First-principles data

formula	symmetry	case	theory	remark	E<sub>vac</sub> − E<sub>CBM</sub> [eV]
MgHg2Te3	Cmc21	(100) surface, 20.6 Å film	DFT-LDA	-	4.62
Ga<sub>2</sub>PSb	No. 156	(11-20) slab, 10.2 Å film	GGA-PBEsol	-	3.96
Rb2MgHF3	Immm	(100) surface, 10.1 Å film	HISS+SOC	-	0.64
Pb<sub>2</sub>SeTe	No. 141	(110) slab, 8.9 Å film	HISS	-	3.60
Rb<sub>2</sub>Cd<sub>2</sub>OSe<sub>2</sub>	No. 12	(010) slab, 10.6 Å film	HISS	-	2.59
MgCdS<sub>2</sub>	No. 59	(010) slab, 13.2 Å film	r²SCAN	-	3.80
Pb<sub>4</sub>GeTe<sub>5</sub>	No. 79	(110) slab, 14.2 Å film	GGA-PBEsol	-	3.51
Mg<sub>2</sub>HgZn<sub>2</sub>Se<sub>5</sub>	No. 160	(11-20) slab, 4.1 Å film	r²SCAN	-	3.55
Sc2Se3	Fddd	(001) surface, 5.7 Å film	r²SCAN	-	3.87
Ca<sub>3</sub>N<sub>2</sub>	No. 164	(10-11) slab, 14.8 Å film	r²SCAN	-	1.30
BaMgBiF	No. 129	(100) slab, 11.6 Å film	HSE	-	2.38
Bi<sub>5</sub>SbSe<sub>3</sub>Te<sub>6</sub>	-	ultrathin sheet	r2SCAN+rVV10	doubtful	4.71